Calculated properties

According to TASK, an N dangling bond (backed by two Si) with Se in place of the N near the interface of SiO2 on Si3N4 (6.0 Å into the amorphous Si3N4 from interface 2) (remark: one site in one model; shallow levels aren't counted) has a lowest-formation-energy charge state with the Fermi level at the valence band edge of amorphous Si3N4 of 1 e and a stable charge state at the CBM of amorphous Si3N4 of 0.00 e.